Simulation summary

r2SCAN+rVV10 gives zinc-blende ZnS (F-43m) an E_form of -0.97 eV per atom. Experiment gives it a formation enthalpy of -205.98 kJ/mol (298 K, more stable of two crystalline forms). DFT-r2SCAN predicts that MnRhGe4 (I4/mcm) has an E_form of -0.12 eV per atom. r2SCAN+U gives Li4Ni3Fe(PO4)4 (Pm) an E_form of -2.29 eV per atom. DFT-r2SCAN predicts that double perovskite Sr₂YOsO₆ has an E_form of -2.75 eV per atom. r2SCAN+rVV10 predicts that N3H (Cc) has an E_form of 0.40 eV per atom. r2SCAN+rVV10 gives monoclinic Ag₂TeI₄ (C2/m) an E_form of -0.12 eV per atom. DFT-r2SCAN predicts that B1 erbium monoarsenide has an E_form of -1.80 eV per atom. Measurements on ErAs (Fm-3m) find a formation enthalpy of -75.6 kcal/mol, or -1.64 eV/atom (NaCl structure). r2SCAN+rVV10 predicts that monoclinic Cu₂ZnSiTe₂S₂ (C2) has an E_form of -0.40 eV per atom. DFT-r2SCAN gives Pb2YSbO6 (Fm-3m) an E_form of -2.01 eV per atom. DFT-r2SCAN gives orthorhombic BiSbTe₃ (Pnma) an E_form of -0.16 eV per atom. DFT-r2SCAN predicts that SrLa2Se4 (I-42d) has an E_form of -2.36 eV per atom. DFT-HSE06 gives Cd2SnSiN4 (Pmn21) an E_form of -0.13 eV per atom. DFT-r2SCAN gives YPt2 (Fd-3m) an E_form of -1.17 eV per atom. DFT-r2SCAN gives GaPSe2S2 (P222) an E_form of -0.40 eV per atom. r2SCANh gives tetragonal ZnInGaSe₄ (I4̄) an E_form of -0.80 eV per atom. DFT-r2SCAN gives perovskite Mn₂CrSbO₆ an E_form of -1.94 eV per atom. r2SCAN0 gives rhombohedral Sr₂Hf₇O₁₆ (R3̄) an E_form of -3.80 eV per atom. r2SCAN+D4 predicts that ikunolite (Bi₄S₃) (R3̄m) has an E_form of -0.28 eV per atom. DFT-r2SCAN predicts that tetragonal Ba₄Ti₃O₁₀ (I4/mmm) has an E_form of -3.36 eV per atom. r2SCAN+rVV10 predicts that hexagonal Sr(SH)I (P6₃mc) has an E_form of -1.42 eV per atom. r2SCAN+U predicts that GdCuO2 (R-3m) has an E_form of -2.58 eV per atom. DFT-r2SCAN gives IrO3 (R-3c) an E_form of -0.59 eV per atom. DFT-r2SCAN gives tetragonal HfMoAl₆ (P4/mmm) an E_form of -0.38 eV per atom. DFT-r2SCAN predicts that monoclinic Na₂ZnPtO₄ (P2/c) has an E_form of -1.41 eV per atom. r2SCAN+rVV10 predicts that Pd3Te4 (C2/m) has an E_form of -0.35 eV per atom. DFT-HSE06 predicts that orthorhombic CuSbS (Pnma) has an E_form of -0.23 eV per atom. HSE06+D3 predicts that rhombohedral bismuth trisulfide (R3̄m) has an E_form of -0.39 eV per atom. In experiments on Bi2S3 (bismuthinite, Pnma), the formation enthalpy is -143.1 kJ/mol. r2SCAN+rVV10 gives MgZn2Te3 (Imm2) an E_form of -0.68 eV per atom. DFT-r2SCAN gives cubic ScPt₂ (Fd3̄m) an E_form of -1.01 eV per atom. DFT-r2SCAN predicts that Sc2CuSi3 (Fmmm) has an E_form of -0.65 eV per atom. DFT-r2SCAN predicts that tetragonal ZrCuGeAs (P4/nmm) has an E_form of -0.67 eV per atom. r2SCAN+rVV10 gives monoclinic AsSeS (C2/m) an E_form of -0.03 eV per atom.